Computed values

rock-salt GeSe (Fm-3m), at 2 GPa by rev-vdW-DF2 -> Hill shear modulus 49.08 GPa, VRH Young's modulus 118.7 GPa, elastic tensor component C$_{11}$ 191.9 GPa, elastic tensor component C$_{12}$ 6.27 GPa, elastic tensor component C$_{44}$ 31.10 GPa, ν$_H$ 0.210
MoPt$_5$Cu$_4$ (P4/mmm, No. 123) by EAM (force field) -> Hill shear modulus 49.55 GPa, VRH Young's modulus 137.0 GPa, elastic tensor component C$_{11}$ 293.1 GPa, elastic tensor component C$_{12}$ 126.8 GPa, elastic tensor component C$_{13}$ 176.9 GPa, elastic tensor component C$_{33}$ 210.7 GPa
ZrSPo (Pnma, No. 62) by r2SCAN+D3(BJ) -> Hill shear modulus 16.62 GPa, VRH Young's modulus 41.82 GPa, ν$_H$ 0.258
Fe3Al5 (P4/mmm) by r2SCAN -> Hill shear modulus 120.3 GPa, VRH Young's modulus 291.5 GPa, elastic tensor component C$_{11}$ 312.5 GPa, elastic tensor component C$_{12}$ 109.6 GPa, elastic tensor component C$_{13}$ 111.4 GPa, elastic tensor component C$_{33}$ 239.1 GPa
TiWSi4 (P4/nmm) by MACE-MPA-0 (machine-learned potential) -> Hill shear modulus 125.8 GPa, VRH Young's modulus 308.7 GPa, elastic tensor component C$_{11}$ 295.4 GPa, elastic tensor component C$_{12}$ 154.4 GPa, elastic tensor component C$_{13}$ 94.43 GPa, elastic tensor component C$_{33}$ 421.8 GPa
Pb$_2$BiTaO$_6$ (C2/m, No. 12) by MACE-MPA-0+D3(BJ) (machine-learned potential) -> Hill shear modulus 38.42 GPa, VRH Young's modulus 104.8 GPa, ν$_H$ 0.364, longitudinal wave speed c$_L$ in a polycrystal 4.273 km s⁻¹, v$_t$ (polycrystal) 1.975 km s⁻¹, Debye temperature Θ$_D$ from the average sound velocity 267.5 K
Mg$_2$HgS$_2$Te (Cm, No. 8) by PBEsol -> Hill shear modulus 15.20 GPa, VRH Young's modulus 41.39 GPa, ν$_H$ 0.362, longitudinal wave speed c$_L$ in a polycrystal 3.903 km s⁻¹, v$_t$ (polycrystal) 1.817 km s⁻¹
ScInS2 (P-3m1) by PET-MAD-S 1.6 (machine-learned potential) -> Hill shear modulus 20.03 GPa, VRH Young's modulus 52.52 GPa, elastic tensor component C$_{11}$ 87.38 GPa, elastic tensor component C$_{12}$ 22.47 GPa, elastic tensor component C$_{13}$ 24.47 GPa, elastic tensor component C$_{33}$ 99.92 GPa
InGa$_3$As$_3$Sb (P3m1, No. 156) by PET-OMAD-S (machine-learned potential) -> Hill shear modulus 29.46 GPa, VRH Young's modulus 75.09 GPa, elastic tensor component C$_{11}$ 95.69 GPa, elastic tensor component C$_{12}$ 39.94 GPa, elastic tensor component C$_{13}$ 27.19 GPa, elastic tensor component C$_{33}$ 120.3 GPa
Nb$_2$Co$_8$NiAl (P3m1, No. 156) by SevenNet-0 (machine-learned potential) -> Hill shear modulus 25.44 GPa, VRH Young's modulus 72.84 GPa, elastic tensor component C$_{11}$ 246.3 GPa, elastic tensor component C$_{12}$ 145.4 GPa, elastic tensor component C$_{13}$ 136.8 GPa, elastic tensor component C$_{33}$ 264.2 GPa
CoNi$_3$ (I4/mmm, No. 139) by SevenNet-l3i5 (machine-learned potential) -> Hill shear modulus 102.7 GPa, VRH Young's modulus 269.1 GPa, elastic tensor component C$_{11}$ 314.5 GPa, elastic tensor component C$_{12}$ 196.5 GPa, elastic tensor component C$_{13}$ 193.5 GPa, elastic tensor component C$_{33}$ 320.3 GPa
NbCo$_2$Al$_6$ (Fmmm, No. 69) by MACE-MPA-0 (machine-learned potential) -> Hill shear modulus 44.06 GPa, VRH Young's modulus 119.4 GPa, ν$_H$ 0.355, longitudinal wave speed c$_L$ in a polycrystal 6.339 km s⁻¹, v$_t$ (polycrystal) 3.005 km s⁻¹, Debye temperature Θ$_D$ from the average sound velocity 416.7 K